Simulation summary

Calculations on orthorhombic Th3Pt in Cmcm with r²SCAN yield an unscreened plasma energy of the conduction electrons of 3.86 eV, an unscreened plasma energy (minimum over polarisation directions) of 3.51 eV, a lowest-energy plasmon of 12.99 eV, a Q_LSP (−ε′/ε″) at 633 nm of 0.65, a solar-weighted absorptance of an optically thick sample of 27 % and a T_vis of a 10 nm film of 16 %.